First-principles data

crystal; symmetry; functional; result
As2Te2S; No. 2; r2SCAN+rVV10; energy separation between the two highest valence bands 0.22 eV
Zr4AuN2; No. 63; r2SCAN meta-GGA; "ε2 at 0.5 eV excluding the intraband (Drude) term 53; ε2 at 0.75 eV excluding the intraband (Drude) term 44; ε2 at 1 eV excluding the intraband (Drude) term 40; ε2 at 1.25 eV excluding the intraband (Drude) term 24; ε2 at 1.5 eV excluding the intraband (Drude) term 22; ε2 at 2 eV excluding the intraband (Drude) term 17"